Simulation summary

manganese(III) sulphate in C2/c, no. 15 was studied in r2SCAN+U, where its manganese site moment equals 3.39 μB.
Fe7GaN2 in Fm-3m was studied in DFT-r2SCAN, where its gallium site moment equals -0.14 μB and its nitrogen site moment equals 0.06 μB.